Computed values

Crystal; Space group; Case; Theory; Remark; Result
ordered Hf0.5Zr0.5O2; Pban; -; LDA; doubtful: it includes the strain energy of another functional's geometry; formation energy from the elements -3.93 eV/atom
ordered Mg0.5Zn0.5O; I4_1/amd; (001)-oriented surface, film thickness 4.3 Å; PBEsol; -; EA 3.37 eV